Simulation summary

The reaction O-H* + WF6 → O-WF5* + HF at a full inhibitor layer of bis(dimethylamino)dimethylsilane (bound by SiMe2(NMe2)2 + H* → SiC4H12N* + C2H7N; 1.8 per nm²) on amorphous Al2O3 with 7.2 OH per nm² (1.11 nm² cell) was studied in rev-vdW-DF2//r²SCAN+rVV10 (remark: not checked against measurements; one patch of a glass that a learned potential made; the slab has a lower form; the top may be a constrained point on the way into the layer), where its energy of the transition state with respect to the separated reactants equals 0.27 eV and its transition-state energy difference between the inhibited and uninhibited surfaces (inhibited − uninhibited, each at its best site) equals 0.74 eV.
Within rev-vdW-DF2//r²SCAN+rVV10, the reaction [C6H13S]* + Hf(NMe2)4 → NMe2* + [C6H13S]Hf(NMe2)3 (Hf(NMe2)4 = tetrakis(dimethylamido)hafnium) at a full inhibitor layer of hexanethiol (bound by HexSH → C6H13S* + ½ H2; 6.1 per nm²) on bare W(110) (1.48 nm² cell) (remark: not checked against measurements; from a constrained structure, not a true saddle) is found to have an energy of the transition state with respect to the separated reactants of 11.65 eV and an activation barrier from the adsorbed state of 11.98 eV.
Within ωB97M-V//r²SCAN+rVV10, the reaction Mo(CO)6 → MoC6O6(NH2)* (in which the surface's Si-N bond parts, with what it took from the surface in brackets) at a full inhibitor layer of methanesulfonic acid (bound by MeSO3H + NH2* → CH3SO3* + NH3; 3.4 per nm²) on amorphous Si3N4 with 4.3 NH2 and 4.3 NH per nm² (1.16 nm² cell) (remark: not checked against measurements; an unconfirmed saddle; its edge-sharing tetrahedra may be unusually reactive; one patch of a glass that a learned potential made; the slab has a lower form) is found to have an energy of the transition state with respect to the separated reactants of 1.84 eV, an activation barrier from the adsorbed state of 2.57 eV and a transition-state energy difference between the inhibited and uninhibited surfaces (inhibited − uninhibited, each at its best site) of 0.67 eV.
The reaction Hf(NMe2)4 → Hf(NMe2)3* + NMe2* (Hf(NMe2)4 = tetrakis(dimethylamido)hafnium) at a full inhibitor layer of aniline (bound by aniline → C6H6N* + ½ H2; 2.6 per nm²) on Mo(110) (clean surface) (A = 1.54 nm² per cell) was studied in r²SCAN+rVV10 (remark: not checked against measurements; from a constrained structure, not a true saddle), where its energy of the transition state with respect to the separated reactants equals 2.38 eV, its activation barrier from the adsorbed state equals 3.27 eV and its transition-state energy difference between the inhibited and uninhibited surfaces (inhibited − uninhibited, each at its best site) equals 5.58 eV.
Within HSE06-D3(BJ)//r²SCAN+rVV10, the reaction O-H* + TaCl5 → O-TaCl4* + HCl at a full inhibitor layer of (dimethylamino)trimethylsilane (bound by SiMe3(NMe2) + H* → SiC3H9* + C2H7N; 0.7 per nm²) on methylated amorphous SiO₂ with 2.8 Si-CH₃/nm² and 1.4 OH/nm² (model of SiOCH) (A = 1.45 nm² per cell) (remark: not checked against measurements; one patch of a glass that a learned potential made; the slab may have a lower form) is found to have an energy of the transition state with respect to the separated reactants of 1.46 eV, an activation barrier from the adsorbed state of 2.19 eV, a transition-state energy difference between the inhibited and uninhibited surfaces (inhibited − uninhibited, each at its best site) of 1.89 eV, a reaction energy from the separated reactants to the adsorbed products of -0.35 eV and a reaction energy between isolated reactants and isolated products of -0.06 eV.
The reaction [C4H9S]* + HfCp(OMe)3 → OMe* + [C4H9S]Hf(C5H5)(OMe)2 (HfCp(OMe)3 = (cyclopentadienyl)trimethoxohafnium) at a full inhibitor layer of butanethiol (bound by BuSH → C4H9S* + ½ H2; 5.7 per nm²) on Ru(0001) (clean surface) (A = 1.57 nm² per cell) was studied in optB88-vdW//r²SCAN+rVV10 (remark: not checked against measurements; from a constrained structure, not a true saddle), where its energy of the transition state with respect to the separated reactants equals 6.13 eV and its activation barrier from the adsorbed state equals 6.84 eV.
The reaction O-H* + MoOF4 → O-MoF4(OH)* on wurtzite CoO(0001) with 5.7 bridging OH per nm² (a model of cobalt's native oxide) (1.40 nm² cell) was studied in rev-vdW-DF2//r²SCAN+rVV10 (remark: r2SCAN+rVV10 missed its lab check on barriers; a higher saddle may lie on the way; other bonds change too; this method nearly closes the oxide's gap), where its energy of the transition state with respect to the separated reactants equals -1.30 eV.
The reaction P=O + HF → P(F)-OH of one molecule with one P=O bond in borophosphosilicate glass with three B and two P to 14 Si (modelled as Si28B6P4O75) (at one 1.46 Å bond picked for a low transition state and for a low product, with the attacked P bonded to 4 O, and the double bond's O to 1 P) was studied in rev-vdW-DF2 on r²SCAN+rVV10 geometries (remark: barely checked against measurements; the glass is a bond-switching model; other bonds change too; probably about 0.2 eV too low, to judge by coupled cluster on molecules; the highest of 2 saddles), where its TS energy (relative to the isolated molecule and bare glass) equals 0.14 eV and its energy barrier relative to the most stable pre-reaction complex at the bond equals 0.47 eV.
The reaction WF6 → WF6* (between the inhibitors) at a full inhibitor layer of aniline (bound by aniline → C6H6N* + ½ H2; 4.5 per nm²), less one molecule per cell, on clean (100) surface of TiN (A = 1.78 nm² per cell) was studied in optB88-vdW//r²SCAN+rVV10 (remark: not checked against measurements; the top may be a constrained point on the way into the layer), where its energy of the transition state with respect to the separated reactants equals -0.59 eV.
The reaction Si-H + H2 → Si-H + H2 of one molecule with one Si-H bond in Si₃₆N₂₂C₂₈H₅₄ model of a-SiCN:H at 39 at% H (r(Si–H) = 1.49 Å, one bond selected for low ETS, attacked Si CN = 1 (H) + 2 (N) + 1 (C), leaving H CN = 1 (Si)) was studied in r²SCAN on r²SCAN+rVV10 geometries (remark: barely checked against measurements; the glass is a bond-switching model; other bonds change too; probably about 0.2 eV too low, to judge by coupled cluster on molecules), where its TS energy (relative to the isolated molecule and bare glass) equals 2.45 eV and its energy barrier relative to the most stable pre-reaction complex at the bond equals 2.48 eV.
Within r²SCAN on r²SCAN+rVV10 geometries, the reaction Si-Si + H2O → Si-OH + H-Si of one molecule with one Si-Si bond in a-SiC:H (42 at.% H, Si₄₀C₄₄H₆₀) (at one 2.49 Å bond picked for a low product, with the attacked Si bonded to 1 H, 2 C and 1 Si, and the leaving Si to 3 C and 1 Si at angles of 98°, 107° and 135° to the bond) (remark: barely checked against measurements; the glass is a bond-switching model; probably about 0.2 eV too low, to judge by coupled cluster on molecules) is found to have a TS energy (relative to the isolated molecule and bare glass) of 1.85 eV and an energy barrier relative to the most stable pre-reaction complex at the bond of 1.92 eV.
Within HSE06-D3(BJ)//r²SCAN+rVV10, the reaction MoCl5 → MoCl4* + Cl* at a full inhibitor layer of acetylacetone (enol) (bound by Hacac + OH* → C5H7O2* + H2O; 3.3 per nm²), less one molecule per cell, on a-HfO₂ (6.7 OH/nm²) (A = 1.19 nm² per cell) (remark: not checked against measurements; one patch of a glass that a learned potential made; the top may be a constrained point on the way into the layer) is found to have an energy of the transition state with respect to the separated reactants of -0.30 eV and a transition-state energy difference between the inhibited and uninhibited surfaces (inhibited − uninhibited, each at its best site) of 2.60 eV.
Within r²SCAN+rVV10, the reaction Ru(EtCp)2 → C14H17Ru* + H* (by C-H scission; Ru(EtCp)2 = bis(ethylcyclopentadienyl)ruthenium) at a full inhibitor layer of iodoethane (bound by EtI → C2H5* + I*; 2.7 per nm²), less one molecule per cell, on Cu(111) (clean surface) (A = 1.48 nm² per cell) (remark: not checked against measurements; an unconfirmed saddle) is found to have an energy of the transition state with respect to the separated reactants of -0.02 eV, an activation barrier from the adsorbed state of 1.10 eV and a transition-state energy difference between the inhibited and uninhibited surfaces (inhibited − uninhibited, each at its best site) of 0.02 eV.